Simulation summary

r²SCAN run on Ba3InGaGe2 [Imm2] finished: electrons per atom (filled shells, Ga 4s) = 1.2, band centre from the Fermi level (filled shells, Ga 4s) = -6.38 eV, electrons per atom (filled shells, Ga 4p) = 2.6, band centre from the Fermi level (filled shells, Ga 4p) = -2.51 eV, electrons per atom (filled shells, Ge 4s) = 1.5, band centre from the Fermi level (filled shells, Ge 4s) = -7.97 eV
r²SCAN run on FeGa5 [I4/mcm] finished: nearest neighbours (Fe–Ga) = 2.39 Å
r²SCAN+rVV10 run on C18H12F4MnN2O6 [P-1] finished: electron mass within layers = 3.5 m_e, electron density of states mass = 3.6 m_e, effective density of conduction states at 300 K = 1.7e+20 per cm³, distance to the next conduction band of its spin = 1.10 eV, distance to the conduction bottom of the other spin = 0.02 eV, hole mass = 29 m_e
r²SCAN run on Y4FeB14 [P4/mnc] finished: field gradient Vzz (Y) = -6.11 ×10²¹ V/m², field gradient's asymmetry (Y) = 0.34, field gradient Vzz (Fe) = 1.60 ×10²¹ V/m², field gradient's asymmetry (Fe) = 0.00
r²SCAN shifted to the HSE06 gap run on Cl3O10Se2Yb5 [C2/m] finished: refractive index at 589 nm (at 29° from c) = 1.83, refractive index at 589 nm (along b) = 1.91, refractive index at 589 nm (at 30° from a) = 1.93
r²SCAN run on Y2GeSi [Amm2] finished: formation energy = -0.93 eV per atom
r²SCAN run on CrIrMnTi [F-43m] finished: nearest neighbours (Cr–Mn) = 2.65 Å, nearest neighbours (Ti–Cr) = 2.65 Å, nearest neighbours (Ti–Ir) = 2.65 Å
r²SCAN run on Ga4IrRh2 [Cmmm] finished: reflectance (450 nm) = 47 %, reflectance (550 nm) = 53 %, reflectance (633 nm) = 48 %, reflectance (650 nm) = 47 %
r²SCAN run on AgAs2CuO6 [C2/c] finished: energy above hull = 97 meV/atom, cohesive energy = 3.90 eV/atom, density = 4.98 g/cm³
r²SCAN run on Ge3PRh6Zr [P-6m2] finished: interband ε2 (0.5 eV) = 24, interband ε2 (0.75 eV) = 24, interband ε2 (1 eV) = 20, interband ε2 (1.25 eV) = 26, interband ε2 (1.5 eV) = 27, interband ε2 (2 eV) = 22
r²SCAN run on SrRhSn3 [I4mm] finished: interband ε2 (0.5 eV) = 51, interband ε2 (0.75 eV) = 43, interband ε2 (1 eV) = 61, interband ε2 (1.25 eV) = 36, interband ε2 (1.5 eV) = 18, interband ε2 (2 eV) = 15
r²SCAN run on beta-Ge2Mo finished: elastic constant (C11) = 343 GPa, elastic constant (C12) = 98.9 GPa, elastic constant (C13) = 83.2 GPa, elastic constant (C33) = 380 GPa, elastic constant (C44) = 163 GPa, elastic constant (C66) = 171 GPa